## Ni2B3 (P63/mmc, hexagonal)
r²SCAN results
average DOS within approximately ±0.2 eV of the Fermi level: 0.385 states/eV per atom
modulus of rigidity (Hill average): 99.82 GPa
aggregate Young's modulus Y (VRH): 263.3 GPa
elastic modulus C11: 308.3 GPa
elastic modulus C12: 191.9 GPa
elastic modulus C13: 190.5 GPa